Calculated properties

crystal	space group	theory	magnetic moment per atom [μB per atom]
rubidium silver calcium fluoride (Rb3Ag2CaF9)	No. 164	r2SCAN meta-GGA	0.00